Q: What does r2SCAN give for neutral interstitial B (B$_\text{i}$) in VMo$_{3}$N$_{4}$ (space group #164) (32-atom supercell, elemental reference states)?
A: The formation energy is 4.36 eV.

Task: estimate the PBEsol result for a neutral Sn-on-Ge antisite defect (Sn$_\text{Ge}$) in Sn$_{2}$GeSiO$_{8}$ (space group #3) (48-atom supercell, elemental reference states).
Answer: formation energy 0.66 eV

Q: What does r2SCAN+rVV10 give for a neutral O vacancy (next to 2 W) in tetragonal WO3 (space group P4/ncc) (32-atom cell, W-rich) (remark: doubtful: the cell, or its vacuum, may be too small for this result)?
A: The formation energy is 1.81 eV.

Q: What does PBEsol give for a neutral vacant Ti site (Va$_\text{Ti}$) (site 1 of 2) in HfZrTi$_{2}$Se$_{8}$ (space group #6) (24-atom supercell, elemental reference states) (remark: doubtful: it includes the strain energy of another functional's geometry)?
A: The formation energy is 4.68 eV.

Task: estimate the r2SCAN result for a neutral vacant Rb site (Va$_\text{Rb}$) in RbBF$_{4}$ (space group #63) (36-atom supercell, elemental reference states) (remark: doubtful: it includes the strain energy of another functional's geometry).
Answer: formation energy 8.34 eV

Task: estimate the PBE result for a neutral vacant Al site (Va$_\text{Al}$) (site 3 of 6) in Al$_{3}$AsSb$_{2}$ (space group #156) (48-atom supercell, elemental reference states) (remark: doubtful).
Answer: formation energy 2.39 eV

Q: What does PBEsol give for neutral interstitial B (B$_\text{i}$) in hexagonal WC (space group #187) (36-atom supercell at -1.5% equibiaxial strain parallel to (0001), pure elements as reservoirs)?
A: The formation energy is 1.48 eV.

Task: estimate the PET-OMat-S (machine-learned potential) result for a neutral Re-on-Si antisite defect (Re$_\text{Si}$) (6-fold site) in TiReSi (space group #189) (27-atom supercell, elemental reference states).
Answer: formation energy 3.63 eV

Task: estimate the PET-OMat-S (machine-learned potential) result for a neutral vacant Ce site (Va$_\text{Ce}$) in ceria (CeO$_{2}$) (24-atom cell, Ce-rich growth conditions).
Answer: formation energy 16.46 eV

Task: estimate the PBEsol result for a neutral vacant Si site (Va$_\text{Si}$) (next to 6 Si, 2 Ti and 4 W) in WTiSi$_{2}$ (space group #25) (32-atom supercell, elemental reference states).
Answer: formation energy 2.82 eV

Q: What does MACE-MPA-0 (machine-learned potential) give for a neutral native Pt interstitial (Pt$_\text{i}$) in PtCuAl$_{4}$ (space group #123) (24-atom supercell, elemental reference states)?
A: The formation energy is -2.19 eV.

Q: What does optB86b-vdW give for a neutral Cu vacancy in ZrCuSiAs (space group P4/nmm) (32-atom cell, from the pure elements) (remark: doubtful: it includes the strain energy of another functional's geometry)?
A: The formation energy is 0.12 eV.

Task: estimate the PBE result for a neutral vacant Sb site (Va$_\text{Sb}$) (next to 2 Se and 4 Te) in a sheet of BiSbSeTe$_{2}$ (20-atom supercell, elemental reference states) (remark: doubtful).
Answer: formation energy 1.56 eV

Q: What does MACE-MPA-0 (machine-learned potential) give for a neutral vacant C site (Va$_\text{C}$) (next to 1 Ge and 3 Pb) in Pb$_{3}$SiGe$_{2}$C$_{6}$ (space group #157) (36-atom supercell, elemental reference states)?
A: The formation energy is -1.81 eV.

Task: estimate the WC result for a neutral vacant Si site (Va$_\text{Si}$) (site 2 of 10) in SnGeSi$_{10}$ (space group #8) (36-atom supercell, elemental reference states) (remark: doubtful: it includes the strain energy of another functional's geometry).
Answer: formation energy 1.53 eV

Q: What does PBE give for a neutral vacant C site (Va$_\text{C}$) (next to 3 Hf and 3 Zr) in Hf$_{3}$ZrC$_{4}$ (space group #166) (32-atom supercell, elemental reference states)?
A: The formation energy is 1.39 eV.

Q: What does LDA give for a neutral Hf interstitial in HfWN (space group P31m) (27-atom cell, from the pure elements) (remark: doubtful)?
A: The formation energy is 7.46 eV.

Task: estimate the PBEsol result for a neutral B-on-Al antisite defect (B$_\text{Al}$) (site 2 of 2) in AlBN$_{2}$ (space group #156) (-2% biaxial strain in the (0001) plane of the ordered structure, 32-atom supercell, referenced to the pure elements).
Answer: formation energy -0.30 eV

Q: What does PBE give for a neutral Ge-on-Ga antisite (4-fold site) in α-Ga4GeO8 (space group C2/m) (26-atom cell, from the pure elements)?
A: The formation energy is 2.06 eV.

Task: estimate the PBEsol result for a neutral Pd-on-Mg antisite defect (Pd$_\text{Mg}$) in beta-MgPd$_{3}$ (space group #221) (32-atom cell, Pd-rich growth conditions).
Answer: formation energy -0.25 eV

Task: estimate the PBE result for a neutral vacant O site (Va$_\text{O}$) (next to 1 W) in WMoO$_{6}$ (space group #99) (32-atom supercell, elemental reference states).
Answer: formation energy 3.13 eV

Task: estimate the PET-OMAD-S (machine-learned potential) result for a neutral vacant In site (Va$_\text{In}$) (next to 1 P and 3 Sb) in In$_{2}$PSb (space group #156) (36-atom supercell, elemental reference states).
Answer: formation energy 1.71 eV

Q: What does PET-MAD-S 1.6 (machine-learned potential) give for a neutral Hf vacancy in Hf2TiN3 (space group P-3m1) (24-atom cell, from the pure elements)?
A: The formation energy is 2.06 eV.

Q: What does SevenNet-0 (machine-learned potential) give for a neutral vacant Se site (Va$_\text{Se}$) (site 4 of 4) in W$_{3}$MoSe$_{8}$ (space group #25) (24-atom supercell, elemental reference states) (remark: doubtful: it includes the strain energy of another functional's geometry)?
A: The formation energy is 2.61 eV.